1. RbAu5 (P6/mmm), r2SCAN structure: PBEsol + Boltzmann transport with a constant relaxation time (remark: the same calculation in r2SCAN missed its lab check on Hall coefficients for a constant mean free path; a component's sign depends on the scattering that is assumed) ordinary weak-field Hall coefficient at 295 K (negative if electron-like) (field along a) 0.986 ×10⁻¹⁰ m³/C, ordinary weak-field Hall coefficient at 295 K (negative if electron-like) (field along c) -2.09 ×10⁻¹⁰ m³/C, ordinary weak-field Hall coefficient at 295 K (negative if electron-like) (averaged over directions) -0.039 ×10⁻¹⁰ m³/C